Relaxed structures from a DFT study of these cases:
- Si(NCO)4 adsorbed on a full inhibitor layer of butanethiol (bound by BuSH → C4H9S* + ½ H2; 5.9 per nm²) on bare Mo(110)
- the reaction [C4H9S]* + Si(NCO)4 → NCO* + [C4H9S]Si(NCO)3 at a full inhibitor layer of butanethiol (bound by BuSH → C4H9S* + ½ H2; 5.9 per nm²) on bare Mo(110)
- the reaction Si(NCO)4 → Si(NCO)3* + NCO* at a full inhibitor layer of butanethiol (bound by BuSH → C4H9S* + ½ H2; 5.9 per nm²) on bare Mo(110)
- Si(NCO)4 adsorbed on a full inhibitor layer of butanethiol (bound by BuSH → C4H9S* + ½ H2; 5.9 per nm²), less one molecule per cell, on bare Mo(110)
- the reaction Si(NCO)4 → Si(NCO)3* + NCO* at a full inhibitor layer of butanethiol (bound by BuSH → C4H9S* + ½ H2; 5.9 per nm²), less one molecule per cell, on bare Mo(110)
- the reaction [C4H9S]* + Si(NCO)4 → NCO* + [C4H9S]Si(NCO)3 at a full inhibitor layer of butanethiol (bound by BuSH → C4H9S* + ½ H2; 5.9 per nm²), less one molecule per cell, on bare Mo(110)

They can include metastable forms and reference structures, such as a clean host or a free molecule. Learned potentials proposed many of the starting structures, and made any amorphous part.

A slab (C36H72Mo88N4O4S8Si), relaxed in r2SCAN+rVV10 with the first 44 atoms held:
213
Lattice="12.9631 0 0 -6.1003 11.8623 0 0 0 32.5" pbc="T T F"
Mo 6.482 0 6
Mo 9.15 0.539 6
Mo 11.819 1.078 6
Mo 1.525 1.618 6
Mo 4.194 2.157 6
Mo 6.863 2.696 6
Mo 9.532 3.235 6
Mo -0.762 3.774 6
Mo 1.906 4.314 6
Mo 4.575 4.853 6
Mo 7.244 5.392 6
Mo -3.05 5.931 6
Mo -0.381 6.47 6
Mo 2.288 7.01 6
Mo 4.957 7.549 6
Mo 7.625 8.088 6
Mo -2.669 8.627 6
Mo 0 9.166 6
Mo 2.669 9.706 6
Mo 5.338 10.245 6
Mo -4.957 10.784 6
Mo -2.288 11.323 6
Mo 0 0 8.223
Mo 2.669 0.539 8.223
Mo 5.338 1.078 8.223
Mo 8.007 1.618 8.223
Mo 10.676 2.157 8.223
Mo 0.381 2.696 8.223
Mo 3.05 3.235 8.223
Mo 5.719 3.774 8.223
Mo 8.388 4.314 8.223
Mo -1.906 4.853 8.223
Mo 0.763 5.392 8.223
Mo 3.431 5.931 8.223
Mo 6.1 6.47 8.223
Mo 8.769 7.01 8.223
Mo -1.525 7.549 8.223
Mo 1.144 8.088 8.223
Mo 3.813 8.627 8.223
Mo 6.482 9.166 8.223
Mo -3.813 9.706 8.223
Mo -1.144 10.245 8.223
Mo 1.525 10.784 8.223
Mo 4.194 11.323 8.223
Mo 9.146 0.542 10.448
Mo 11.791 1.097 10.423
Mo 1.538 1.594 10.444
Mo 6.837 2.724 10.442
Mo 1.882 4.337 10.434
Mo 7.254 5.377 10.441
Mo -3.058 5.949 10.442
Mo 7.608 8.09 10.449
Mo 2.658 9.726 10.44
Mo 5.363 10.222 10.426
Mo -2.304 11.337 10.426
Mo 0.392 11.846 10.44
Mo 4.184 2.16 10.46
Mo 9.542 3.231 10.463
Mo -0.773 3.772 10.461
Mo 4.552 4.856 10.464
Mo -0.379 6.47 10.477
Mo 2.296 7.002 10.458
Mo 4.966 7.545 10.46
Mo -2.656 8.616 10.46
Mo 0.014 9.165 10.468
Mo -4.947 10.78 10.457
Mo 7.993 1.607 12.543
Mo 5.327 1.047 12.571
Mo 0.375 2.65 12.567
Mo 3.076 3.249 12.597
Mo -1.931 4.799 12.591
Mo 6.138 6.487 12.587
Mo 8.787 6.977 12.647
Mo 1.136 8.06 12.623
Mo 3.848 8.651 12.566
Mo -3.79 9.697 12.566
Mo -1.125 10.24 12.583
Mo 4.236 11.275 12.577
Mo 6.85 11.858 12.57
Mo 10.657 2.118 12.695
Mo 5.767 3.749 12.713
Mo 8.399 4.33 12.651
Mo 0.809 5.409 12.662
Mo 3.396 5.887 12.676
Mo -1.538 7.556 12.711
Mo 6.515 9.171 12.692
Mo 2.65 0.516 12.786
Mo 1.542 10.798 12.751
S 9.141 0.513 14.337
S -0.427 4.052 14.35
S 4.639 7.252 14.34
S 3.987 1.966 14.39
S 0.212 9.505 14.432
S -4.877 10.995 14.413
S 7.241 3.679 14.709
S -2.845 6.75 14.67
H 7.31 5.962 15.571
H -2.707 8.971 15.66
H 0.8 0.862 15.976
C 7.147 4.98 16.025
H 0.337 11.3 15.97
H 3.98 3.592 16.101
H 1.825 4.655 16.147
C -2.972 7.987 16.056
C 0.162 10.235 16.142
C -5.186 11.647 16.136
C 9.15 0.647 16.182
C 3.894 2.504 16.175
C -0.282 4.235 16.179
H 0.812 6.081 16.241
C 4.392 7.289 16.164
H 11.232 1.149 16.313
H 3.331 7.511 16.304
H 8.172 1.063 16.442
H 10.148 2.534 16.382
H 6.127 4.934 16.417
H -4.026 8.006 16.354
H 6.321 8.186 16.445
H 6.809 11.233 16.43
H 2.884 2.258 16.515
H -1.223 4.69 16.5
H 4.594 6.281 16.532
H 4.983 9.322 16.492
H -0.871 10.11 16.476
H 3.121 11.483 16.548
H 5.945 2.056 16.559
H -0.232 3.215 16.567
C 0.916 5.054 16.613
C 10.277 1.5 16.722
H 9.165 4.817 16.723
H 2.156 9.674 16.712
H -3.126 11.593 16.733
H -1.03 7.554 16.845
C 5.294 8.319 16.813
C 4.978 1.932 17.063
C 8.153 4.668 17.119
C 1.144 9.653 17.135
C -4.107 11.328 17.146
H 4.831 0.855 17.205
C -2.07 7.542 17.194
H 0.913 8.598 17.318
H -4.084 10.251 17.331
H 8.077 3.605 17.383
H -2.293 6.497 17.438
C 1.039 5.039 18.135
H 8.053 6.57 18.13
C 10.295 1.429 18.248
H 5.151 3.714 18.25
H -1.999 9.432 18.225
H 1.263 11.5 18.217
H 1.803 1.291 18.272
H 3.163 5.45 18.318
H 2.15 6.892 18.299
C 5.279 8.21 18.333
C 5.017 2.639 18.417
C 7.944 5.507 18.375
C 1.095 10.442 18.443
C 1.751 0.211 18.457
H 1.141 3.998 18.47
C -2.203 8.382 18.46
H 10.417 0.382 18.55
H 9.314 1.736 18.631
H -0.593 1.971 18.562
H -1.709 3.333 18.65
H 0.104 5.408 18.572
H 5.641 7.219 18.62
H 6.91 5.381 18.716
C 2.208 5.861 18.656
H 4.248 8.274 18.695
H 7.169 9.218 18.655
H 0.728 0.011 18.795
H 7.098 2.203 18.803
H -3.244 8.348 18.805
H 5.764 10.279 18.758
C 11.377 2.278 18.898
H 4.046 2.53 18.92
H 0.084 10.379 18.861
C 6.132 9.278 19.001
H 3.128 10.116 19.11
H 9.936 5.245 19.197
H -0.237 7.914 19.247
H 3.762 0.003 19.259
C 6.134 2.118 19.31
C 8.894 5.132 19.504
C 2.109 9.986 19.481
H 5.989 1.064 19.554
C -1.278 7.919 19.579
C -3.375 11.694 19.563
H 2.228 5.893 19.749
H 1.977 8.93 19.731
H 8.756 4.087 19.798
H -3.47 10.639 19.828
H -1.524 6.905 19.902
H 11.347 2.19 19.985
H 6.135 9.172 20.087
H 6.204 2.68 20.243
H 8.737 5.755 20.387
H 2.013 10.561 20.404
H 2.533 0.421 20.463
H -1.345 8.573 20.451
O -0.215 4.332 21.165
O 5.891 6.387 21.173
C 0.851 3.885 21.282
C 5.172 5.48 21.286
N 1.94 3.373 21.362
N 4.442 4.529 21.353
O -0.863 11.765 21.901
C 4.684 0.916 22.052
N 4.105 1.946 22.245
Si 3.418 3.474 22.178
N 3.154 4.052 23.743
C 3.279 4.026 24.937
O 3.367 4.048 26.097

A slab (C36H72Mo88N4O4S8Si), relaxed in r2SCAN+rVV10 with the first 44 atoms held:
213
Lattice="12.9631 0 0 -6.1003 11.8623 0 0 0 32.5" pbc="T T F"
Mo 6.482 0 6
Mo 9.15 0.539 6
Mo 11.819 1.078 6
Mo 1.525 1.618 6
Mo 4.194 2.157 6
Mo 6.863 2.696 6
Mo 9.532 3.235 6
Mo -0.762 3.774 6
Mo 1.906 4.314 6
Mo 4.575 4.853 6
Mo 7.244 5.392 6
Mo -3.05 5.931 6
Mo -0.381 6.47 6
Mo 2.288 7.01 6
Mo 4.957 7.549 6
Mo 7.625 8.088 6
Mo -2.669 8.627 6
Mo 0 9.166 6
Mo 2.669 9.706 6
Mo 5.338 10.245 6
Mo -4.957 10.784 6
Mo -2.288 11.323 6
Mo 0 0 8.223
Mo 2.669 0.539 8.223
Mo 5.338 1.078 8.223
Mo 8.007 1.618 8.223
Mo 10.676 2.157 8.223
Mo 0.381 2.696 8.223
Mo 3.05 3.235 8.223
Mo 5.719 3.774 8.223
Mo 8.388 4.314 8.223
Mo -1.906 4.853 8.223
Mo 0.763 5.392 8.223
Mo 3.431 5.931 8.223
Mo 6.1 6.47 8.223
Mo 8.769 7.01 8.223
Mo -1.525 7.549 8.223
Mo 1.144 8.088 8.223
Mo 3.813 8.627 8.223
Mo 6.482 9.166 8.223
Mo -3.813 9.706 8.223
Mo -1.144 10.245 8.223
Mo 1.525 10.784 8.223
Mo 4.194 11.323 8.223
Mo 11.802 1.099 10.435
Mo 1.523 1.613 10.439
Mo 6.841 2.704 10.436
Mo 7.261 5.396 10.433
Mo -3.053 5.957 10.439
Mo 2.297 6.992 10.449
Mo 7.614 8.093 10.442
Mo 5.356 10.231 10.429
Mo -4.954 10.784 10.447
Mo -2.299 11.339 10.417
Mo 9.142 0.525 10.465
Mo 4.192 2.163 10.46
Mo 9.521 3.223 10.49
Mo -0.779 3.774 10.466
Mo 1.896 4.321 10.456
Mo 4.561 4.865 10.451
Mo -0.377 6.468 10.479
Mo 4.961 7.548 10.461
Mo -2.656 8.622 10.461
Mo 0.008 9.164 10.464
Mo 2.668 9.706 10.469
Mo 0.414 11.859 10.476
Mo 0.016 0.027 12.616
Mo 2.659 0.538 12.625
Mo 5.312 1.076 12.611
Mo 10.689 2.127 12.647
Mo 0.368 2.652 12.59
Mo 3.108 3.251 12.647
Mo 5.733 3.802 12.594
Mo 8.415 4.331 12.61
Mo -1.934 4.825 12.598
Mo 3.406 5.898 12.636
Mo 6.146 6.507 12.623
Mo 8.771 6.98 12.637
Mo 1.126 8.033 12.607
Mo 3.854 8.626 12.609
Mo 6.493 9.18 12.616
Mo -3.794 9.738 12.597
Mo -1.191 10.252 12.581
Mo 4.22 11.295 12.571
Mo 7.95 1.651 12.738
Mo 0.808 5.396 12.661
Mo -1.532 7.573 12.74
Mo 1.505 10.757 12.769
S 8.992 0.213 14.368
S 3.823 1.664 14.438
S -0.453 4.089 14.373
S 4.617 7.085 14.444
S 0.132 9.377 14.377
S -5.327 10.479 14.422
S 7.167 3.277 14.52
S -2.86 6.753 14.664
H 9.093 4.182 15.689
H 7.736 5.308 15.665
H -2.814 8.968 15.686
C 8.016 4.269 15.858
H 4.386 5.2 15.91
H 5.746 10.233 15.876
C -3.101 7.974 16.046
H 6.863 8.865 16.031
C 6.797 9.955 15.997
H -2.553 11.702 15.953
C 3.553 0.922 16.116
C -0.2 4.627 16.13
H 0.02 5.697 16.07
C 4.203 6.267 16.072
C 9.052 0.297 16.207
H 1.823 3.918 16.204
H 3.131 6.425 16.221
C 0.188 9.826 16.175
H 0.373 10.903 16.171
H 11.136 0.815 16.279
H 8.787 7.982 16.25
H 10.051 2.192 16.388
H 8.078 0.676 16.529
H 2.562 1.236 16.455
H 2.203 9.139 16.461
H 3.063 11.123 16.538
H 5.628 1.155 16.583
H -1.164 4.499 16.631
H -0.82 9.653 16.559
C 10.19 1.156 16.719
H 0.636 2.783 16.824
C 0.906 3.846 16.803
H 6.096 6.715 16.981
H 0.982 8.005 16.998
C 1.232 9.073 16.969
C 4.658 1.356 17.056
H -1.252 7.533 17.053
H 4.617 2.444 17.186
C 7.617 3.814 17.247
C 5.029 6.829 17.213
H -4.431 10.442 17.155
C 7.449 10.606 17.199
H -5.661 11.693 17.153
C -2.327 7.524 17.27
H 4.846 7.907 17.297
H 7.818 2.743 17.364
H 6.537 3.939 17.38
H -2.577 6.48 17.484
C 10.255 1.087 18.243
C 1.163 4.35 18.221
H 9.448 4.471 18.159
H 1.531 5.382 18.168
H 8.17 5.664 18.197
C 8.371 4.592 18.323
H -2.315 9.406 18.324
H 1.579 10.693 18.341
H -1.397 11.446 18.269
C 4.593 0.664 18.413
H 3.098 3.403 18.423
C 1.33 9.627 18.39
H -0.618 1.631 18.468
H 4.974 5.087 18.474
C 4.718 6.151 18.545
C -2.614 8.366 18.507
H 7.067 8.969 18.529
C 6.922 10.054 18.517
H 10.391 0.044 18.551
H 11.233 2.997 18.57
H 5.84 10.213 18.59
H 9.291 1.399 18.661
H 3.639 6.188 18.723
H -3.697 8.39 18.676
C 11.364 1.945 18.833
H 0.215 4.397 18.769
H 3.35 8.955 18.779
H 3.6 0.813 18.854
H 6.662 1.05 18.926
H 0.345 9.571 18.867
C 2.158 3.479 18.974
H 1.767 2.465 19.099
C 2.36 8.901 19.24
H 2.104 7.843 19.347
C 5.667 1.17 19.366
H 5.533 2.235 19.573
H 6.533 6.759 19.573
H -0.843 7.724 19.587
H -4.256 10.552 19.629
C 8.018 4.159 19.739
C 5.45 6.781 19.722
C -5.338 10.681 19.711
C -1.919 7.829 19.751
H -5.539 11.755 19.757
H 11.372 1.879 19.924
H 8.255 3.104 19.897
H 6.951 4.288 19.934
H 5.156 7.825 19.853
H 2.381 3.873 19.967
H -2.303 6.84 20.008
H 2.436 9.332 20.24
H 5.656 0.632 20.315
H 8.568 4.741 20.481
H -2.065 8.485 20.612
H 5.234 6.255 20.655
H 7.306 10.229 20.654
O -1.4 4.676 21.092
O 4.635 11.153 21.256
C -0.635 3.905 21.508
O -2.464 11.304 21.629
C 2.823 0.251 21.822
C 5.415 11.793 21.836
N 0.202 3.146 21.92
N 2.018 1.128 21.985
N 12.294 0.565 22.493
Si 0.581 1.684 22.673
N 0.782 1.917 24.33
C 1.294 2.491 25.254
O 1.754 3.008 26.189

A slab (C32H72Mo88S8), relaxed in r2SCAN+rVV10 with the first 44 atoms held:
200
Lattice="12.9631 0 0 -6.1003 11.8623 0 0 0 27.5" pbc="T T F"
Mo 6.482 0 6
Mo 9.15 0.539 6
Mo 11.819 1.078 6
Mo 1.525 1.618 6
Mo 4.194 2.157 6
Mo 6.863 2.696 6
Mo 9.532 3.235 6
Mo -0.762 3.774 6
Mo 1.906 4.314 6
Mo 4.575 4.853 6
Mo 7.244 5.392 6
Mo -3.05 5.931 6
Mo -0.381 6.47 6
Mo 2.288 7.01 6
Mo 4.957 7.549 6
Mo 7.625 8.088 6
Mo -2.669 8.627 6
Mo 0 9.166 6
Mo 2.669 9.706 6
Mo 5.338 10.245 6
Mo -4.957 10.784 6
Mo -2.288 11.323 6
Mo 0 0 8.223
Mo 2.669 0.539 8.223
Mo 5.338 1.078 8.223
Mo 8.007 1.618 8.223
Mo 10.676 2.157 8.223
Mo 0.381 2.696 8.223
Mo 3.05 3.235 8.223
Mo 5.719 3.774 8.223
Mo 8.388 4.314 8.223
Mo -1.906 4.853 8.223
Mo 0.763 5.392 8.223
Mo 3.431 5.931 8.223
Mo 6.1 6.47 8.223
Mo 8.769 7.01 8.223
Mo -1.525 7.549 8.223
Mo 1.144 8.088 8.223
Mo 3.813 8.627 8.223
Mo 6.482 9.166 8.223
Mo -3.813 9.706 8.223
Mo -1.144 10.245 8.223
Mo 1.525 10.784 8.223
Mo 4.194 11.323 8.223
Mo 11.801 1.097 10.436
Mo 1.52 1.613 10.443
Mo 6.844 2.704 10.437
Mo 7.262 5.395 10.431
Mo -3.05 5.957 10.441
Mo 2.3 6.992 10.445
Mo 7.614 8.093 10.441
Mo 5.355 10.233 10.431
Mo -4.957 10.783 10.45
Mo -2.302 11.341 10.415
Mo 9.14 0.523 10.468
Mo 4.193 2.164 10.459
Mo 9.521 3.223 10.487
Mo -0.777 3.775 10.466
Mo 1.898 4.322 10.456
Mo 4.563 4.864 10.451
Mo -0.379 6.469 10.479
Mo 4.962 7.548 10.46
Mo -2.658 8.621 10.463
Mo 0.006 9.162 10.458
Mo 2.667 9.707 10.47
Mo 0.414 11.859 10.475
Mo 0.011 0.027 12.625
Mo 2.657 0.54 12.621
Mo 5.313 1.074 12.611
Mo 10.691 2.127 12.628
Mo 0.366 2.653 12.596
Mo 3.108 3.254 12.645
Mo 5.739 3.799 12.595
Mo 8.422 4.325 12.609
Mo -1.927 4.825 12.602
Mo 3.414 5.897 12.638
Mo 6.15 6.504 12.62
Mo 8.77 6.979 12.635
Mo 1.133 8.028 12.601
Mo 3.853 8.627 12.606
Mo 6.489 9.179 12.621
Mo -3.801 9.741 12.598
Mo -1.199 10.256 12.574
Mo 4.211 11.298 12.584
Mo 7.956 1.639 12.747
Mo 0.816 5.401 12.653
Mo -1.532 7.578 12.75
Mo 1.488 10.74 12.765
S 8.947 0.165 14.382
S 3.821 1.673 14.432
S -0.426 4.118 14.379
S 4.631 7.103 14.439
S 0.089 9.335 14.365
S -5.334 10.471 14.43
S 7.181 3.284 14.515
S -2.872 6.741 14.663
H 9.073 4.178 15.743
H 7.722 5.312 15.677
H -2.85 8.937 15.734
C 7.992 4.271 15.878
H 4.397 5.229 15.917
H 5.758 10.273 15.912
H -2.611 11.714 15.933
H 0.098 5.764 16.028
C 6.809 9.988 16.03
C 3.519 0.933 16.102
C -0.143 4.702 16.115
C 4.211 6.297 16.071
C -3.137 7.935 16.066
H 6.864 8.899 16.086
C 9.013 0.28 16.22
H 1.875 3.982 16.214
H 3.137 6.453 16.214
C 0.135 9.785 16.165
H 0.314 10.863 16.162
H 11.095 0.798 16.277
H 10.015 2.179 16.306
H 8.749 7.932 16.256
H 2.532 1.268 16.433
H 8.037 0.659 16.539
H 2.155 9.12 16.461
H -0.873 9.605 16.545
H 5.593 1.127 16.597
H -1.105 4.604 16.626
H 3.034 11.115 16.574
C 10.149 1.162 16.696
H 0.673 2.852 16.815
C 0.949 3.913 16.801
H 6.098 6.762 16.984
H 0.943 7.965 16.976
C 1.18 9.036 16.96
C 4.62 1.332 17.062
H -1.297 7.477 17.081
H -5.596 11.745 17.129
H 4.591 2.417 17.217
C 5.03 6.869 17.212
H -4.419 10.445 17.206
C 7.468 10.656 17.219
C 7.542 3.815 17.25
H 6.459 3.952 17.346
C -2.374 7.448 17.284
H 4.84 7.947 17.291
H 7.725 2.741 17.368
H -2.615 6.391 17.445
C 10.22 1.189 18.221
C 1.185 4.411 18.224
H 9.345 4.44 18.233
H 1.549 5.445 18.182
H 8.084 5.654 18.227
H -1.472 11.392 18.225
C 4.52 0.607 18.398
H -0.643 1.692 18.384
H 11.247 3.087 18.391
C 8.265 4.579 18.356
H -2.391 9.272 18.439
C 1.259 9.576 18.387
H 1.493 10.646 18.351
H 3.127 3.483 18.468
H 4.985 5.132 18.48
C 4.721 6.194 18.546
C 6.881 10.181 18.543
H 10.334 0.164 18.594
H 9.265 1.55 18.62
C -2.68 8.22 18.561
H 6.979 9.091 18.601
H 5.803 10.386 18.559
C 11.355 2.057 18.741
H 3.641 6.222 18.721
H -3.764 8.224 18.728
H 3.518 0.75 18.819
H 0.23 4.448 18.761
H 3.282 8.92 18.779
H 0.27 9.502 18.855
H 6.578 0.958 18.982
C 2.169 3.54 18.991
H 1.786 2.52 19.088
C 2.292 8.853 19.237
H 2.046 7.793 19.336
C 5.571 1.081 19.391
H 5.44 2.142 19.619
H 6.527 6.821 19.578
H -0.892 7.589 19.618
H 0.581 0.047 19.728
C 5.444 6.836 19.722
C -5.41 10.822 19.749
H 11.385 2.076 19.833
C 7.851 4.146 19.756
C -1.975 7.62 19.771
H 5.143 7.88 19.843
H -4.34 10.599 19.759
H 8.076 3.09 19.923
H 6.778 4.28 19.907
H -2.308 6.592 19.939
H 2.359 3.924 19.995
H 2.357 9.277 20.241
H 5.523 0.526 20.331
H 8.369 4.725 20.524
H 5.227 6.316 20.657
H -2.169 8.189 20.682
H 7.127 10.463 20.688

A slab (C32H72Mo88S8), relaxed in r2SCAN+rVV10 with the first 44 atoms held:
200
Lattice="12.9631 0 0 -6.1003 11.8623 0 0 0 27.5" pbc="T T F"
Mo 6.482 0 6
Mo 9.15 0.539 6
Mo 11.819 1.078 6
Mo 1.525 1.618 6
Mo 4.194 2.157 6
Mo 6.863 2.696 6
Mo 9.532 3.235 6
Mo -0.762 3.774 6
Mo 1.906 4.314 6
Mo 4.575 4.853 6
Mo 7.244 5.392 6
Mo -3.05 5.931 6
Mo -0.381 6.47 6
Mo 2.288 7.01 6
Mo 4.957 7.549 6
Mo 7.625 8.088 6
Mo -2.669 8.627 6
Mo 0 9.166 6
Mo 2.669 9.706 6
Mo 5.338 10.245 6
Mo -4.957 10.784 6
Mo -2.288 11.323 6
Mo 0 0 8.223
Mo 2.669 0.539 8.223
Mo 5.338 1.078 8.223
Mo 8.007 1.618 8.223
Mo 10.676 2.157 8.223
Mo 0.381 2.696 8.223
Mo 3.05 3.235 8.223
Mo 5.719 3.774 8.223
Mo 8.388 4.314 8.223
Mo -1.906 4.853 8.223
Mo 0.763 5.392 8.223
Mo 3.431 5.931 8.223
Mo 6.1 6.47 8.223
Mo 8.769 7.01 8.223
Mo -1.525 7.549 8.223
Mo 1.144 8.088 8.223
Mo 3.813 8.627 8.223
Mo 6.482 9.166 8.223
Mo -3.813 9.706 8.223
Mo -1.144 10.245 8.223
Mo 1.525 10.784 8.223
Mo 4.194 11.323 8.223
Mo 9.151 0.528 10.446
Mo 11.797 1.087 10.44
Mo 1.535 1.601 10.448
Mo 4.186 2.151 10.448
Mo 6.846 2.708 10.439
Mo 1.872 4.343 10.421
Mo 4.573 4.83 10.395
Mo -3.049 5.949 10.444
Mo 2.268 7.015 10.445
Mo 7.615 8.097 10.424
Mo -0.006 9.206 10.435
Mo 5.363 10.207 10.418
Mo -2.307 11.338 10.437
Mo 9.535 3.241 10.528
Mo -0.765 3.757 10.467
Mo 7.239 5.397 10.458
Mo -0.394 6.459 10.498
Mo 4.955 7.538 10.467
Mo -2.664 8.629 10.453
Mo 2.68 9.7 10.477
Mo -4.94 10.792 10.461
Mo 0.41 11.86 10.476
Mo 5.285 1.063 12.577
Mo 0.39 2.727 12.581
Mo 3.043 3.229 12.577
Mo 5.702 3.814 12.645
Mo 8.361 4.334 12.617
Mo 3.474 5.892 12.557
Mo 6.122 6.483 12.588
Mo 8.738 6.996 12.608
Mo -1.476 7.592 12.632
Mo 1.143 8.114 12.58
Mo 6.462 9.109 12.6
Mo -3.779 9.703 12.582
Mo -1.116 10.249 12.622
Mo 4.262 11.207 12.56
Mo 6.877 11.814 12.576
Mo 7.896 1.715 12.717
Mo 10.632 2.051 12.728
Mo 0.81 5.406 12.677
Mo 3.851 8.595 12.651
Mo 2.631 0.541 12.769
Mo -1.904 4.863 12.784
Mo 1.531 10.828 12.772
S 9.203 0.452 14.286
S 2.236 6.854 14.332
S 3.944 2.009 14.416
S -1.069 3.262 14.394
S -2.736 6.498 14.393
S 7.187 3.29 14.548
S -4.775 11.081 14.453
S 0.196 9.868 14.627
H 9.161 4 15.733
H 6.392 0.121 15.821
H 7.879 5.219 15.777
H 4.578 6.321 15.805
C 8.097 4.159 15.925
H 1.756 0.964 16.047
H 4.35 3.744 15.972
H 0.92 4.166 16.035
H -2.345 8.821 15.999
C 1.228 0.013 16.147
C 9.363 0.637 16.113
C 3.831 2.791 16.114
H 4.387 8.037 16.052
C -0.049 10.981 16.096
H 5.102 11.396 16.144
H 2.766 2.999 16.245
C -0.987 3.236 16.238
C -2.765 6.748 16.227
C 2.558 6.917 16.167
H 0.164 0.222 16.279
H 9.759 1.642 16.268
H -1.13 11.03 16.257
C 4.043 7.06 16.417
H -0.938 7.856 16.388
H 8.351 0.593 16.518
H -0.762 2.195 16.489
H 9.138 6.843 16.477
H 10.984 3.481 16.624
H 2.168 5.979 16.569
H 1.969 7.753 16.552
C -2 7.99 16.624
H 3.703 10.452 16.576
H -2.376 5.835 16.682
C 4.161 11.438 16.707
C 0.09 4.172 16.754
H -0.285 5.202 16.772
H 5.466 1.809 17.097
H 1.739 10.309 17.084
H -3.284 10.805 17.119
C 4.406 2.01 17.276
C 7.682 3.676 17.3
H -4.864 10.067 17.298
C 0.669 10.397 17.299
C -4.343 11.033 17.284
H 3.915 1.035 17.356
H 7.759 2.585 17.354
H 6.627 3.917 17.466
H 6.446 6.244 17.479
H 0.318 9.371 17.455
H 6.289 7.971 17.764
C 4.42 6.876 17.882
H 1.102 2.783 18.023
C 0.607 3.755 18.129
C 5.926 6.991 18.084
C -2.186 8.332 18.101
H 9.584 4.043 18.24
H 4.073 5.893 18.22
C 4.423 11.714 18.185
H 11.14 0.756 18.274
H -3.254 8.456 18.308
H -1.727 9.306 18.294
C 8.53 4.29 18.412
H 1.38 4.465 18.446
H 8.462 5.382 18.363
H 6.022 10.266 18.377
H 7.013 0.324 18.469
H 4.758 3.748 18.494
H 3.895 7.612 18.501
H 2.167 0.804 18.623
C 4.233 2.79 18.582
C 0.462 11.193 18.579
C -4.523 11.744 18.626
H 9.576 0.086 18.685
H 0.533 0.198 18.725
H 3.177 3.044 18.707
H -0.61 11.371 18.722
H -0.546 7.107 18.826
H 4.448 9.671 18.89
C 5.099 10.548 18.888
H -1.214 2.897 18.958
H -2.133 6.347 18.973
H 6.214 6.844 19.128
C -1.601 7.297 19.052
C -0.46 3.647 19.211
H -0.974 4.598 19.358
H 2.1 10.293 19.684
H 5.787 1.827 19.755
C 4.722 2.054 19.822
C 8.116 3.81 19.796
C 1.032 10.492 19.804
H -3.079 10.609 19.785
C -4.133 10.893 19.827
H 8.199 2.722 19.873
H -4.72 9.971 19.86
H 5.348 10.787 19.924
H 4.189 1.109 19.957
H 7.078 4.077 20.007
H 0.536 9.531 19.963
H -1.669 7.625 20.091
H -0.018 3.356 20.166
H 8.742 4.248 20.576
H 4.565 2.654 20.721
H 0.902 11.089 20.709
H -4.299 11.429 20.763
